Simulation summary

Compound	Theory	Remark	Thermodynamic threshold energy at 0 K [eV]
reaction BrF₄(g) + e⁻ → BrF₃(g) + F⁻(g)	r2SCAN-D4//ωB97X-D3(BJ)	not checked against measurements	-1.68